{"formula": "GdScCu₄", "sg": "P2₁/m, monoclinic", "xc": "HSE12s", "remark": "doubtful: it includes the strain energy of another functional's geometry", "energy relative to the ordered Pmna structure [meV atom⁻¹]": -0.764}